{"compound": "amorphous InGaZnO4 of low density (4.75 g/cm³)", "system": "O atom (bonded to 2 In and 1 Ga; 3.69 Å from the defect) at interstitial H (charge +1; as a hydroxyl; nearest metals In at 2.6 Å, In at 2.6 Å, Zn at 3.7 Å, Zn at 3.7 Å and Zn at 3.8 Å)", "method": "DFT-r2SCAN", "remark": "such values missed their lab check; a learned potential made the glass", "nuclear quadrupole coupling constant C_Q of ¹⁷O [MHz]": 5.98, "η (EFG)": 0.62}